| compound | space group | theory | result |
|---|---|---|---|
| V12Ga3Al | Pmmm | r2SCAN | mean Bader basin volume (V) 12.8 Å³; mean Bader basin volume (Ga) 17.8 Å³; mean Bader basin volume (Al) 14.9 Å³ |
| LaPd2Au2Zn | Cmmm | r2SCAN | reflectance (450 nm) 51 %; reflectance (550 nm) 54 %; reflectance (633 nm) 55 %; reflectance (650 nm) 56 % |
| Fe₄TaZr₃ | P4/mmm | r2SCAN | shear modulus 61.4 GPa; Young's modulus 162 GPa; Poisson ratio 0.32; density 9.00 g/cm³; hydrostatic bulk modulus 152 GPa; universal anisotropy index 0.79 |
| Ag₃Ni₂Y₂ | Cmmm | r2SCAN | reflectance (450 nm) 57 %; reflectance (550 nm) 52 %; reflectance (633 nm) 57 %; reflectance (650 nm) 58 % |